First-principles data

formula; case; method; remark; smallest-magnitude principal value of the ¹¹B hyperfine tensor [MHz]; ¹¹B principal hyperfine component A_2 (intermediate in magnitude) [MHz]; largest-magnitude principal value of A(¹¹B) [MHz]; core polarisation term of the ¹¹B isotropic HFCC [MHz]
sinoite (Si2N2O); (B(Si)–B(Si)) defect complex, charge -1, spin 1/2, about C1 symmetry, nucleus: B with 1 O at 1.46 Å and 3 N at 1.55 to 1.68 Å, part of the defect, 1.68 Å from the atom with the most spin; HSE; in a test radical the isotropic part was over 25% off the all-electron value; -11.0; -16.5; -17.7; 1.85
cubic BN; (C(B)–S(N)) defect complex, charge +1, spin 1/2, about C3v symmetry, nucleus: B with 4 N at 1.54 to 1.56 Å, 2.28 Å from the atom with the most spin, mean of 3 alike; HSE; in a test radical the isotropic part was over 25% off the all-electron value; 7.79; 9.12; 11.5; 0.14
gallium nitride GaN; (B(Ga)–Fe(Ga)) defect complex, charge 0, spin 5/2, about C1 symmetry, nucleus: B with 4 N at 1.65 to 1.68 Å, part of the defect, 3.12 Å from the atom with the most spin; HSE; in a test radical the isotropic part was over 25% off the all-electron value; 0.04; 0.30; 2.67; -0.07
4H-SiC; (B(C)–Mg(Si)) defect complex, 4H polytype, charge -2, spin 1/2, on the quasi-cubic site of C and the quasi-cubic site of Si, about C3v symmetry, nucleus: B with 3 Si at 1.89 to 1.90 Å and 1 Mg at 2.21 Å, part of the defect and with the most spin; HSE; in a test radical the isotropic part was over 25% off the all-electron value; 3.73; 3.73; 104; -44.2